DFT results

When CH₃OH* → CH₃O* + H* on Mo(110) already carrying 10.7 × 10¹⁴ F adatoms/cm² (simulation cell of 1.12 nm² in the surface plane) is calculated with harmonic transition-state theory on optB88-vdW//rev-vdW-DF2 (remark: the same calculation in rev-vdW-DF2 missed its lab check on clean surfaces' barriers; the layer has a lower arrangement that the search missed; the barrier may be too high, as the path starts above the reactants' lowest state; counts from the reactant's rearranged layer; the top may be too high, as its layer is in a higher form than the reactant's; any barrier to entering the layer is left out), the log10 of the reaction probability per collision from the gas (300 °C, if the layer doesn't block it) is -0.6.